Calculated properties

We ran DFT-PBEsol on the tetragonal Hf-Ti-Mn compound HfTi3Mn2 (1 0 1) surface (#123) (5.7 Å thick film) (remark: doubtful) and found that its magnetization M is 0.19 μB per atom.
When a two-dimensional crystal of rhombohedral niobium vanadium telluride NbV3Te8 (#166) (layer number N = 1) is calculated with r2SCAN+D3(BJ), the magnetization M is 0.35 μB per atom.
We ran r2SCAN+D3(BJ) on the tetragonal V-Mo-Ru compound VMoRu (1 0 0) surface (#129) (4.5 Å thick film) (remark: doubtful) and found that its magnetization M is 0.50 μB per atom.
When the tetragonal gadolinium ruthenium silicide GdRuSi (1 0 0) surface (#129) (8.3 Å thick film) is calculated with DFT-PBEsol, the magnetization M is 2.41 μB per atom.